formula & system & method & remark & result \\
\hline
an isolated pair of neutral Ca and Fe atoms & lowest electronic state found, head-on collision, by centre-of-mass energy & scalar-relativistic LDA & not checked against measurements & distance of closest approach (at 1000 eV) 0.4973 Å; distance of closest approach (at 3000 eV) 0.3324 Å \\
an isolated pair of neutral Zr and Xe atoms & lowest electronic state found, head-on collision, by centre-of-mass energy & scalar-relativistic LDA & not checked against measurements & distance of closest approach (at 1 eV) 2.371 Å; distance of closest approach (at 3 eV) 2.167 Å; distance of closest approach (at 10 eV) 1.886 Å; distance of closest approach (at 30 eV) 1.596 Å; distance of closest approach (at 100 eV) 1.267 Å; distance of closest approach (at 300 eV) 0.973 Å \\
isolated neutral Mg–Rb atom pair & lowest electronic state found, head-on collision, vs. center-of-mass energy & scalar-relativistic ωB97M-V & not checked against measurements & distance of closest approach (at 1 eV) 2.745 Å; distance of closest approach (at 3 eV) 2.253 Å; distance of closest approach (at 10 eV) 1.711 Å; distance of closest approach (at 30 eV) 1.347 Å; distance of closest approach (at 100 eV) 0.985 Å; distance of closest approach (at 300 eV) 0.714 Å \\
isolated neutral Y–Bi atom pair & lowest electronic state found, head-on collision, vs. center-of-mass energy & scalar-relativistic ωB97M-V & not checked against measurements & distance of closest approach (at 300 eV) 0.999 Å; distance of closest approach (at 1000 eV) 0.742 Å; distance of closest approach (at 3000 eV) 0.537 Å \\